## GaTi$_{2}$Zr in P2/m, no. 10
DFT-r2SCAN results
N_4d(E$_{F}$) of Zr in states/(eV·Zr atom): 0.95
N_3d(E$_{F}$) of Ti in states/(eV·Ti atom): 0.99
N_4s(E$_{F}$) of Ga in states/(eV·Ga atom): 0.015
N_4p(E$_{F}$) of Ga in states/(eV·Ga atom): 0.20

## iron palladium (FePd) in P4/nmm, no. 129
DFT-r2SCAN results
N_3d(E$_{F}$) of Fe in states/(eV·Fe atom): 0.72
N_4d(E$_{F}$) of Pd in states/(eV·Pd atom): 0.29

## Ga$_{3}$ZnTi$_{5}$ in P6$_{3}$/mcm, no. 193
DFT-r2SCAN results
N_3d(E$_{F}$) of Ti in states/(eV·Ti atom): 1.01
N_3d(E$_{F}$) of Zn in states/(eV·Zn atom): 0.009
N_4s(E$_{F}$) of Ga in states/(eV·Ga atom): 0.009
N_4p(E$_{F}$) of Ga in states/(eV·Ga atom): 0.14

## BiAu$_{4}$Ba$_{2}$Sb$_{3}$ in P$\bar{4}$m2, no. 115
r2SCAN+rVV10 results
N_5d(E$_{F}$) of Ba in states/(eV·Ba atom): 0.28
N_5d(E$_{F}$) of Au in states/(eV·Au atom): 0.15
N_6s(E$_{F}$) of Bi in states/(eV·Bi atom): 0.035
N_6p(E$_{F}$) of Bi in states/(eV·Bi atom): 0.63
N_5s(E$_{F}$) of Sb in states/(eV·Sb atom): 0.031
N_5p(E$_{F}$) of Sb in states/(eV·Sb atom): 0.57

## AuEr in Cmcm, no. 63
DFT-r2SCAN results
N_5d(E$_{F}$) of Er in states/(eV·Er atom): 0.88
N_5d(E$_{F}$) of Au in states/(eV·Au atom): 0.041

## Nb2PdSe4S2 in C2/m
r2SCAN+rVV10 results
N_4d(E$_{F}$) of Pd in states/(eV·Pd atom): 0.082
N_4d(E$_{F}$) of Nb in states/(eV·Nb atom): 0.43
N_4p(E$_{F}$) of Se in states/(eV·Se atom): 0.084
N_3p(E$_{F}$) of S in states/(eV·S atom): 0.086

## NiSc$_{2}$Si$_{2}$ in C2/m, no. 12
DFT-r2SCAN results
N_3d(E$_{F}$) of Sc in states/(eV·Sc atom): 0.57
N_3d(E$_{F}$) of Ni in states/(eV·Ni atom): 0.41
N_3p(E$_{F}$) of Si in states/(eV·Si atom): 0.19

## AuMo$_{2}$Hf$_{3}$ in P4/mmm, no. 123
DFT-r2SCAN results
N_5d(E$_{F}$) of Hf in states/(eV·Hf atom): 0.56
N_4d(E$_{F}$) of Mo in states/(eV·Mo atom): 1.24
N_5d(E$_{F}$) of Au in states/(eV·Au atom): 0.11

## In$_{4}$AuAg in P4/mmm, no. 123
DFT-r2SCAN results
N_4d(E$_{F}$) of Ag in states/(eV·Ag atom): 0.045
N_5d(E$_{F}$) of Au in states/(eV·Au atom): 0.075
N_5s(E$_{F}$) of In in states/(eV·In atom): 0.093
N_5p(E$_{F}$) of In in states/(eV·In atom): 0.32

## Dy₂CoSi₂ in C2/m
DFT-r2SCAN results
N_5d(E$_{F}$) of Dy in states/(eV·Dy atom): 0.62
N_3d(E$_{F}$) of Co in states/(eV·Co atom): 0.61
N_3p(E$_{F}$) of Si in states/(eV·Si atom): 0.18

## La4Rh8P9 in Cmcm
DFT-r2SCAN results
N_5d(E$_{F}$) of La in states/(eV·La atom): 0.33
N_4f(E$_{F}$) of La in states/(eV·La atom): 0.081
N_4d(E$_{F}$) of Rh in states/(eV·Rh atom): 0.47
N_3p(E$_{F}$) of P in states/(eV·P atom): 0.24

## Ba3Si23 in Pm-3n
DFT-r2SCAN results
N_5d(E$_{F}$) of Ba in states/(eV·Ba atom): 0.96
N_3p(E$_{F}$) of Si in states/(eV·Si atom): 0.30